First-principles data

| Compound | Case | Method | Remark | ³¹P A-tensor principal component of least magnitude [MHz] | Median-magnitude eigenvalue of A(³¹P) [MHz] | Strongest principal phosphorus-31 hyperfine coupling [MHz] |
|---|---|---|---|---|---|---|
| zinc-blende GaP | vacancy–N complex (Vac_{Ga}–N_{P}), charge -2, spin 1/2, about C1 symmetry, nucleus: P with 3 Ga at 2.33 to 2.37 Å, 3.44 Å from the atom with the most spin | DFT-HSE06 | the isotropic part lacks core polarization | 360 | 364 | 629 |